Co6Sn6Ti(10-11) slab in P6/mmm, 4.0 Å thick; r²SCAN; net magnetization: 0.94 Bohr magnetons per atom
CdCo2Li4MgN4 in Pm; PBEsol+SOC (remark: not the ground state); net magnetization: 0.44 Bohr magnetons per atom
Nb2VC2, (001) film, about 11 Å thick (on the ordered crystal's own axes), with Cr for the outermost V; GGA-PBEsol; net magnetization: 0.24 Bohr magnetons per atom
MnFe2Ni3 in P4/mmm, (101) surface, 4.8 Å film; LDA; net magnetization: 1.80 Bohr magnetons per atom
AcCuO6Te(11-20) slab in P312, 5.2 Å thick; r2SCAN+D3(BJ); net magnetization: 0.00 Bohr magnetons per atom
Co2Cu2Ni(10-11) slab in R-3m, 8.5 Å thick; vdW-DF2; net magnetization: 0.81 Bohr magnetons per atom
TiRuCoGe in F-43m, (110) surface, 4.2 Å film; r²SCAN; net magnetization: 0.11 Bohr magnetons per atom
CoPt2(001) slab in Cmcm, 9.5 Å thick; GGA-PBEsol; net magnetization: 0.89 Bohr magnetons per atom
FeNi5Pd2 in I4/mmm; r²SCAN; net magnetization: 0.89 Bohr magnetons per atom
UO2Br in Cmcm; rVV10; net magnetization: 0.25 Bohr magnetons per atom
FeCo2Pt in P4mm, (110) surface, 5.6 Å film; HSE; net magnetization: 1.88 Bohr magnetons per atom
Fe2Ir3Zn in P4/mmm; MVS; net magnetization: 1.33 Bohr magnetons per atom
CoFeMn2Ni2Pd2 in P2/m; HSE; net magnetization: 1.85 Bohr magnetons per atom
Co, film, in (0001) orientation,, approximately 10 Å thick, with Ir on the outermost Co sites; WC; net magnetization: 1.05 Bohr magnetons per atom
CuZrF6 in C2/m, (001) surface, 4.1 Å film; GGA-PBEsol; net magnetization: 0.12 Bohr magnetons per atom
Co3FeGa2 in P4/mmm; HSE; net magnetization: 1.08 Bohr magnetons per atom
MgRuO4, (001) film, about 10 Å thick (on the ordered crystal's own axes), with S for the outermost O; HSE; net magnetization: 0.33 Bohr magnetons per atom
Ir8Co in I4/mmm, (100) surface, 12.1 Å film; GGA-PBEsol; net magnetization: 0.11 Bohr magnetons per atom
Ag2AlCo3(100) slab in C2/m, 12.2 Å thick; r²SCAN; net magnetization: 0.90 Bohr magnetons per atom
K2NiO2(110) slab in I4/mmm, 11.1 Å thick; HSE; net magnetization: 0.40 Bohr magnetons per atom
CoRhSnZn(110) slab in F-43m, 6.4 Å thick; r²SCAN (remark: doubtful); net magnetization: 0.40 Bohr magnetons per atom
Mn2Bi3 in R-3c, (10-11) surface, 8.5 Å film; GGA-PBEsol; net magnetization: 1.36 Bohr magnetons per atom
Ni4Zn in R-3m, (10-11) surface, 8.6 Å film; r²SCAN; net magnetization: 0.50 Bohr magnetons per atom
EuGe3Pt(100) slab in I4mm, 6.7 Å thick; HSE; net magnetization: 1.41 Bohr magnetons per atom